Simulation summary

PBEsol+DMFT gives TiAs2O6F2 (P-3) a largest screened d-shell local moment in the paramagnetic phase of 0.000 Bohr magnetons and a max. instantaneous d moment of 1.155 Bohr magnetons.
PBEsol+DMFT gives LiNbO3-type TiZnO₃ (R3c) (-4.5% uniaxial strain along [0001]) a largest screened d-shell local moment in the paramagnetic phase of 0.000 Bohr magnetons and a max. instantaneous d moment of 1.166 Bohr magnetons.
PBEsol+DMFT predicts that orthorhombic V₂Rb₂Br₅Cl (Amm2) (remark: not the ground state) has a largest screened d-shell local moment in the paramagnetic phase of 2.965 Bohr magnetons and a max. instantaneous d moment of 3.048 Bohr magnetons.
PBEsol+DMFT gives tetragonal NiCs₂Br₅ (I4mm) a largest screened d-shell local moment in the paramagnetic phase of 1.045 Bohr magnetons and a max. instantaneous d moment of 1.399 Bohr magnetons.